compound	space group	case	theory	remark	result
VPd2	Immm	(1 0 0) surface plane, 6.7 Å film	PBEsol	-	mean nearest-neighbour distance 2.570 Å; distance between the top and bottom atomic planes of the slab 5.375 Å; smallest interatomic separation 2.411 Å
scheelite gadolinium niobate	-	(1 0 1) surface plane, 9.4 Å film	PBEsol	-	surface energy per unit area 1.05 J/m2
ReSeTe	-	neutral Te_{Se} (site 2 of 2) in a sheet, 36-atom cell	HSE12s+SOC	doubtful	CBM depth below vacuum 3.79 eV
MgYPt2Si2	P-3m1	(11-20) surface plane, 6.3 Å film	r2SCAN+SOC	-	electron work function 4.30 eV
V3Mn2Al2	R-3m	(10-11) surface plane, 10.6 Å film	r2SCAN	doubtful	magnetization M 0.51 μB per atom
MgPtPdAu	Pmmm	neutral Pd-on-Pt antisite, 32-atom cell, from the pure elements	rev-vdW-DF2	doubtful: it includes the strain energy of another functional's geometry	formation enthalpy 0.02 eV
thallium tetracyanoborate (TlBC4N4)	C2/c	P_{C}, 1 in 16	PBEsol	doubtful: it relaxed to a cell whose proportions differ from the given one's by over 8%	substitution energy E_sub 1.66 eV
SnSi2N4	Cc	neutral Li interstitial, 28-atom cell, from the pure elements	LDA	doubtful: it includes the strain energy of another functional's geometry	formation enthalpy 1.28 eV